Computed values

According to PET-MAD-S 1.6 (machine-learned potential), rutile SnO<sub>2</sub> (+1.6% [110] uniaxial strain) has a strain energy per atom of 3.260 meV per atom and an applied uniaxial stress (σ > 0 for tension) of 5.327 GPa. According to HSE06, Sr3Ga3Ge2TaO14 (P321) (+3% biaxial strain in the (0001) plane, other dimensions held) (remark: doubtful: two programs disagree under PBEsol) has a strain energy per atom of 15.34 meV per atom. According to PBEsol, La4PdO7 (C2/m) (+1% uniaxial strain along [001], other dimensions held) has a strain energy per atom of 0.804 meV per atom and an applied uniaxial stress (σ > 0 for tension) of 1.794 GPa. At the MACE-MPA-0 (machine-learned potential) level, SrHOCl (P6<sub>3</sub>mc) ((11-20) biaxial strain, ε = +2.25%) shows a strain energy per atom of 3.497 meV per atom and a direction-averaged in-plane stress σ<sub>ip</sub> (positive for tension) of 1.247 GPa. According to vdW-DF2, CrPt<sub>5</sub> (P4/mmm) ((001) biaxial strain, ε = -1%) (remark: doubtful) has a strain energy per atom of 2.695 meV per atom and a direction-averaged in-plane stress σ<sub>ip</sub> (positive for tension) of -2.818 GPa. At the PET-OMAD-S+D3(BJ) (machine-learned potential) level, BaIn<sub>2</sub>O<sub>4</sub> (R-3m) ([1-100]–[11-20] shear strain: +3.6%) shows a strain energy per atom of 1.026 meV per atom and a τ<sub>shear</sub> of 0.561 GPa. According to PET-OMat-S (machine-learned potential), Mo<sub>2</sub>WPt<sub>6</sub>Cu<sub>3</sub> (Cmmm) ((001) biaxial strain, ε = -1%) has a strain energy per atom of 2.907 meV per atom and a direction-averaged in-plane stress σ<sub>ip</sub> (positive for tension) of -3.309 GPa. At the MACE-MPA-0 (machine-learned potential) level, BaTiS4 (C2/c) (+2% biaxial strain in the (100) plane, other dimensions held) shows a strain energy per atom of 5.341 meV per atom and a direction-averaged in-plane stress σ<sub>ip</sub> (positive for tension) of 1.473 GPa.